DFT results

formula; space group; system; theory; result
Ti3Rh2Cu2Al; Pmm2; -; HSE06 hybrid DFT; theoretical electronic band gap 0.00 eV
In2Pd3Sn3; R-3m, #166; under 20 GPa; DFT (PBEsol); density of states within about 0.2 eV of the Fermi energy 0.355 states/eV per atom